Computed values

Within rev-vdW-DF2, Ir(acac)(CO)2* → Ir(CO)2* + acac* on Ir(211)/NH (7.7 NH per nm²) (1.82 nm² cell, acac: acetylacetonate) (remark: this method missed its lab check on clean surfaces' barriers; it may split as it lands) is found to have a forward activation barrier from the adsorbed reactant of 0.33 eV.

the reaction SiH3N(CH3)2* → N(CH3)2* + SiH3* on Si-terminated IrSi(011) (axes b < a < c) precovered with 3.8 N(CH3)2 per nm² (1.57 nm² cell) was studied in harmonic transition-state theory on RPBE//rev-vdW-DF2 (remark: the layer rearranges into a higher form than its reference, and a lower one may exist; any barrier to entering the layer is left out; only an estimate, as no saddle converged; may be too fast, as any rise to the separated fragments isn't counted), where its log10 γ (reaction probability per gas-phase collision with the surface, no blocking by the layer, 300 °C) equals -23.5.

tantalum carbide (TaC) [Fm-3m, #225] (in shear on (001) along [110], other stresses relaxed) was studied in DFT-r2SCAN (remark: past the first instability in r2SCAN), where its shear-induced dilatation at 21% shear strain equals 0.7 %, its shear-induced dilatation at 24.5% shear strain equals 1.2 %, its shear-induced dilatation at 25.7% shear strain equals 1.4 %, its shear-induced dilatation at 28% shear strain equals 1.9 % and its shear-induced dilatation at 31.5% shear strain equals 3.0 %.

An O atom (bonded to 1 In and 2 Zn at 1.91 to 1.99 Å) in amorphous InGaZnO_x (In/Ga/Zn molar ratio 2/1/2) (defect-free, quenched sample 6) was studied in r2SCAN with semicore states (remark: such values missed their lab check; a learned potential made the glass), where its ¹⁷O QCC (C_Q) equals 5.19 MHz.